When La on Zr's site next to Ta on Zr's site in monoclinic ZrO2 (P21/c) (charge +1, spin 1/2, about C1 symmetry) is calculated with r²SCAN on HSE06 geometries (remark: a lower, rearranged state exists), the integrated spin density summed over all La sites is 0.02 electrons, the integrated spin density summed over all O sites is 1.02 electrons, the integrated spin density summed over all Ta sites is -0.02 electrons and the integrated spin density summed over all Zr sites is -0.02 electrons.
We ran DD-PBE0 on HSE06 geometries on Ti on La's site in hexagonal La2O3 (P-3m1) (charge 0, spin 1/2, about Cs symmetry) and found that its integrated spin density summed over all La sites is 0.01 electrons, its integrated spin density summed over all O sites is 0.09 electrons and its integrated spin density summed over all Ti sites is 0.90 electrons.